formula & case & theory & remark & segregation energy relative to a substitutional site in bulk Si (negative = favorable segregation) [eV] \\
\hline
Au substituting for Si at the Σ5 (310)[001] symmetric tilt grain boundary in diamond-cubic Si & substituting for Si 3.6 Å from the boundary plane, charge 0, one solute atom per 0.94 nm² & r2SCAN meta-GGA & not checked against measurements & -0.15 \\